Calculated properties

Crystal  Symmetry  Case  Theory  Surface energy γ [J m⁻²]
Ni2SmSi2  I4/mmm  (100)-oriented surface, 7.9 Å slab  GGA-PBEsol  1.6